Calculations on S on O's site near the interface of amorphous HfO2 on monolayer WS2 (3.0 Å into the amorphous HfO2 from interface 1, at a site bonded to 3 Hf) with HSE06+D3(BJ) (remark: one site in one model; this method missed its lab check) yield an isotropic S-33 hyperfine coupling constant of the atom with the largest spin density, charge state +3 of 48.7 MHz.